monoclinic Bi₂AuCd₇Pd₈ (#5) by r²SCAN -> mean atomic volume 18.2 A^3/atom
rhombohedral Al₂In₃N₄As(112̄0) (#160), 5.3 Å thick film by PET-MAD-S 1.6 (machine-learned potential) -> E_surf 1.14 J/m²
rhombohedral ordered PbHf₀.₅Zr₀.₅O₃ (#148) by MACE-MPA-0 (machine-learned potential) -> formation energy from the elements -2.66 eV/atom
K5AuBi2 (R-3m), Rb substituting for K (next to 6 Bi and 8 K), 1 in 20 by HSE -> unit cell dimension a 6.072 Å, unit-cell edge length c 29.59 Å, avg. dopant–NN distance (14 neighbors) 3.978 Å, volume change per atom 0.490 %
orthorhombic WNb₅ (#65), neutral niobium vacancy (next to 8 Nb), supercell size: 24 atoms, chemical potential limit: W-rich by PET-OMat-S (machine-learned potential) -> formation energy 2.73 eV
trigonal H₂P₂ZrO₆ (#147) by rVV10 -> m_e* 1.16 mₑ
monoclinic MoTi₃N₄ (#12) by GGA-PBEsol -> DOS near E_F (about ±0.4 eV) 0.479 states/eV per atom
orthorhombic InSb₃S₆ (#36) by HSE06+D3 -> theoretical band-gap energy 2.07 eV